First-principles data

crystal & case & method & remark & result \\
\hline
Hf$_{0.5}$Zr$_{0.5}$O$_2$:(La,Ta) in the polar Pca2₁ phase, on 3.12% and 3.12% of cation sites respectively & stress-free, Hf$_{15}$Zr$_{15}$LaTaO$_{64}$ SQS supercell, one configuration & r2SCAN+rVV10 & - & CN_eff(Ta) 6.5; mean bond distance of Ta to its bonded neighbours 2.047 angstrom; CN_eff(O) 3.4; mean bond distance of O to its bonded neighbours 2.137 angstrom \\
(Sc, Ta):Hf$_{0.5}$Zr$_{0.5}$O$_2$, antipolar orthorhombic Pbca, Sc/(all cations) = 6.25%, Ta/(all cations) = 6.25% & stress-free, Hf$_{14}$Zr$_{14}$Sc$_2$Ta$_2$O$_{64}$ SQS supercell, one configuration & r2SCAN+rVV10 & - & CN_eff(Ta) 6.8; mean bond distance of Ta to its bonded neighbours 2.051 angstrom; CN_eff(O) 3.4; mean bond distance of O to its bonded neighbours 2.131 angstrom \\
perovskite SrTiO3 with 1 Al for Ti and 1 Ta for Ti in 4 formula units & lowest arrangement found, stress-free, space group P4/m & r2SCAN+rVV10 & not checked against measurements & CN_eff(Ta) 6; maximum atomic displacement of Ta relative to its ideal position 0.00 angstrom; average Al–ligand bond length 1.925 angstrom; shortest Al–ligand distance 1.919 angstrom; CN_eff(Al) 6; maximum atomic displacement of Al relative to its ideal position 0.00 angstrom \\
ZrO$_2$:(Mg,Ta) in the polar Pca2₁ phase, on 3.12% and 6.25% of cation sites respectively & stress-free, Zr$_{29}$Ta$_2$MgO$_{64}$ SQS supercell, one configuration & r2SCAN+rVV10 & - & CN_eff(Ta) 6.6; mean bond distance of Ta to its bonded neighbours 2.045 angstrom; CN_eff(Zr) 6.7; mean bond distance of Zr to its bonded neighbours 2.143 angstrom; CN_eff(Mg) 6.3; mean bond distance of Mg to its bonded neighbours 2.165 angstrom \\
ZrO$_2$:Ta,N (antipolar Pbca, Ta = 3.12% of cations, N = 1.56% of anions) & stress-free, Zr$_{31}$TaO$_{63}$N SQS supercell, one configuration & r2SCAN+rVV10 & - & CN_eff(Ta) 6.8; mean bond distance of Ta to its bonded neighbours 2.068 angstrom; CN_eff(Zr) 6.8; mean bond distance of Zr to its bonded neighbours 2.150 angstrom; CN_eff(N) 3.8; mean bond distance of N to its bonded neighbours 2.114 angstrom \\
non-polar orthorhombic (Pbcn) Hf0.5Zr0.5O2 with In on 12.5% of the cation sites and Ta on 12.5% of the cation sites & stress-free, one quasi-random Hf12Zr12In4Ta4O64 cell & r2SCAN+rVV10 & - & CN_eff(Ta) 5.7; mean bond distance of Ta to its bonded neighbours 1.982 angstrom; CN_eff(O) 2.8; mean bond distance of O to its bonded neighbours 2.075 angstrom \\
anatase TiO2 with 1 Ba for Ti and 2 Ta for Ti in 8 formula units & lowest arrangement found, stress-free, space group P2 & r2SCAN+rVV10 & not checked against measurements & CN_eff(Ta) 5.9; maximum atomic displacement of Ta relative to its ideal position 0.34 angstrom; average Ba–ligand bond length 2.598 angstrom; shortest Ba–ligand distance 2.558 angstrom; CN_eff(Ba) 6; maximum atomic displacement of Ba relative to its ideal position 0.10 angstrom \\
(Gd, Ta):Hf$_{0.5}$Zr$_{0.5}$O$_2$, antipolar orthorhombic Pbca, Gd/(all cations) = 3.12%, Ta/(all cations) = 3.12% & stress-free, Hf$_{15}$Zr$_{15}$GdTaO$_{64}$ SQS supercell, one configuration & r2SCAN+rVV10 & - & CN_eff(Ta) 6.7; mean bond distance of Ta to its bonded neighbours 2.051 angstrom; CN_eff(O) 3.4; mean bond distance of O to its bonded neighbours 2.139 angstrom \\